Computed values

Q: What does r2SCAN give for Al₃CuZr₂ [P6₃/mmc, no. 194] (non-spin-polarized)?
A: The volume is 17 Å³/atom.